Calculated properties

With HSE06, we obtain for Hf₂ZrSiO₈ [Cm] (same cell size and shape as Hf₂ZrTiO₈) a computed E_g^dir of 4.749 eV.
Calculations on Al6P3As2Sb [P3m1] (on the lattice of Ga6P3As2Sb) with PBE yield a computed E_g^dir of 0.421 eV.
With r2SCAN, we obtain for rosiaite (lead metaantimonate) (at a pressure of 1.5 GPa) a computed E_g^dir of 2.901 eV.
With HSE06, we obtain for Sn₃ZnO₄ [P4mm] a computed E_g^dir of 2.390 eV.
With GW (G₀W₀@PBE), we obtain for gallium arsenide a computed E_g^dir of 0.580 eV. When GaAs (F-43m) is measured, the band gap is 1.43 eV (sphalerite, at Γ).
Calculations on K₃Bi₂PS₆ [P-3m1] with HSEsol yield a computed E_g^dir of 1.206 eV.
With PBE0, we obtain for CsRbTiF6 [P3m1] a computed E_g^dir of 7.925 eV.
With r2SCAN+D3(BJ), we obtain for ordered Sc₀.₆In₀.₄N [I4/mmm] ((001) in-plane biaxial strain of +1.5%) a computed E_g^dir of 0.783 eV.